| Compound | Symmetry | Method | Remark | Formation energy [eV per atom] | measured |
|---|---|---|---|---|---|
| KRhSe2 | R-3m | HSE06 hybrid DFT | - | -0.93 | - |
| SrMnIrAs2 | F222 | HSE06 hybrid DFT | doubtful: it relaxed to a cell whose proportions differ from the given one's by over 8% | -0.71 | - |
| MgGaAl | I4mm | DFT (PBEsol) | - | -0.03 | - |
| Cu₉Au₂Pt | P3̄m1 | DFT (PBEsol) | - | -0.08 | - |
| FeCa₂O₃ | P3̄m1 | optB88-vdW | doubtful: it includes the strain energy of another functional's geometry | -2.55 | - |
| AuMoNbTa | F4̄3m | WC | - | 0.05 | - |
| AuPtNb₆ | Pm3̄ | MS1 | - | -0.35 | - |
| Ba3PtN | Pm-3m | vdW-DF-cx | doubtful: it includes the strain energy of another functional's geometry | -0.46 | - |
| InGeS3 | P-31m | r²SCAN+rVV10 | - | -0.58 | - |
| CuCo₃Ti₂ | R3̄m | r2SCAN meta-GGA | doubtful: the cells may be in different spin or electronic states, so their differences needn't come from the stated change | -0.19 | - |
| In2Sn | C2/m | HSE06 hybrid DFT | doubtful: it relaxed to a cell whose proportions differ from the given one's by over 8% | 0.05 | - |
| MoNb₅C₃N₃ | P3m1 | DFT-LDA | - | -0.97 | - |
| chalcopyrite silver gallium ditelluride | - | r2SCAN meta-GGA | - | -0.34 | formation enthalpy -140.2 kJ/mol |
| CuCdPt₂ | P4/mmm | DFT (PBEsol) | - | -0.22 | - |
| ordered Cd₀.₂Mg₀.₈S₀.₂Te₀.₈ | Imm2 | HSE06 hybrid DFT | - | -1.01 | - |
| Zn₃Be₂S₄Te | R3m | PET-OMAD-S (machine-learned potential) | - | -0.74 | - |
| GaZn₆Y₂ | P3̄m1 | r2SCAN meta-GGA | - | -0.37 | - |
| stannite CdAg₂GeSe₄ | - | r2SCAN meta-GGA | - | -0.37 | - |
| ZnBa₂Te₂F₂ | P4̄m2 | DFT (PBEsol) | - | -2.30 | - |
| CaTlSeCl | R3m | RPA@r²SCAN | - | -1.73 | - |
| AlHg₂AgS₄ | I4̄2m | r2SCAN meta-GGA | - | -0.57 | - |
| Ni₂Pt₅Co | I4/mmm | PET-OMat-S (machine-learned potential) | - | -0.07 | - |
| Al₈La₃Ba | P3m1 | HSE06 hybrid DFT | doubtful: it includes the strain energy of another functional's geometry | -0.44 | - |
| La₂SeO₅ | Aem2 | HSE06+D3(BJ) | - | -2.68 | - |
| SnPbS₂ | Amm2 | rev-vdW-DF2 | - | -0.63 | - |
| ordered Mg₀.₂₅Hg₀.₇₅Te | P4̄3m | r2SCAN meta-GGA | - | -0.40 | - |
| ordered In₀.₂₅Al₀.₂₅Ga₀.₅P₀.₇₅As₀.₂₅ | Pm | r²SCAN-L | - | -0.48 | - |
| Al₅Ta₃ | Fmm2 | SCAN | - | -0.15 | - |
| ZrSnF₆ | Fm3̄m | HSE06 hybrid DFT | - | -3.31 | - |
| In₈TaHf₃ | I4/mmm | r2SCAN meta-GGA | - | -0.12 | - |
| ordered TaW₀.₅Mo₀.₅N₂ | Pmm2 | r²SCAN+rVV10 | doubtful: it includes the strain energy of another functional's geometry | -0.90 | - |
| karelianite (divanadium trioxide) | - | r²SCAN+D3(BJ)-ATM | - | -2.66 | formation enthalpy -1218.8 kJ/mol, or -2.5264 eV/atom (hexagonal, 298 K) |